Computed values

GGA-PBEsol gives P grain-boundary diffusion in fcc Ir along the Σ5 (210)[001] symmetric tilt boundary (remark: the same calculation in r2SCAN missed its lab check) an E(substitutional P) − E(most stable P state there) of 0.00 eV, a relative energy of the substitutional P–vacancy pair on Ir sites, referenced to the most stable P state there of 1.05 eV and an energy of interstitial or interstitialcy P above the most favourable P configuration there of 0.33 eV.